Within PET-MAD-S 1.6 (machine-learned potential), Cr3Si-type Nb3Sb (uniaxially strained by -1.2% along [001]) is found to have an E(ε) − E(0) of 2.064 meV atom⁻¹ and a uniaxial stress (tension positive) of -3.067 GPa. AlN was studied in PBEsol on HSE06 bands + spin-orbit coupling, where its electron mobility (directional average, 300 K) equals 801.4 cm² V⁻¹ s⁻¹, its basal-plane electron mobility at room temperature equals 924.5 cm² V⁻¹ s⁻¹, its mobility of electrons parallel to the c axis at room temperature equals 555.1 cm² V⁻¹ s⁻¹, its isotropically averaged hole mobility (T = 300 K) equals 69.65 cm² V⁻¹ s⁻¹, its 300 K ab-plane hole mobility μh equals 27.03 cm² V⁻¹ s⁻¹ and its mobility of holes in the c direction at room temperature equals 154.9 cm² V⁻¹ s⁻¹. As measured, it has an electron mobility of 426 cm²/(V s), a hole mobility of 14 cm²/(V s) (wurtzite, 300 K, intrinsic), a hole mobility of 14 cm²/(V s) (wurtzite, highest value) and a hole mobility of 14 cm²/(V s) (298 K). ZnO (+2% biaxial (0001) strain at constant perpendicular cell length) was studied in AM05, where its calculated band gap Eg equals 0.77 eV. In experiments on unstrained ZnO (P63mc), the band gap is 3.2 eV (bulk). VHfGe2 (space group P4/mmm, no. 123) was studied in GGA-PBEsol (remark: not the ground state), where its B0 equals 118 GPa.